| Formula | System | Functional | Remark | Defect passivation energy with a reservoir of Br$_{2}$ molecules and a mid-gap Fermi level in In$_{0.5}$Ga$_{0.5}$As (negative for an exothermic reaction) [eV] | Energy of passivation by HBr with release of 1/2 H$_{2}$ (exothermic if negative), Fermi level at mid-gap of In$_{0.5}$Ga$_{0.5}$As [eV] |
|---|---|---|---|---|---|
| Ga dangling bond (backed by two As and one O) with an added Br near the Al$_{2}$O$_{3}$/cation-terminated In$_{0.5}$Ga$_{0.5}$As(001) interface | 0.4 Å into In$_{0.5}$Ga$_{0.5}$As from interface 1 (cation-terminated top (001) face of In$_{0.5}$Ga$_{0.5}$As, in contact with Al$_{2}$O$_{3}$) | HISS | one site in one model; the site was built around H, so may be tight; a lower structure may be missing; not checked against measurements | -1.77 | -1.20 |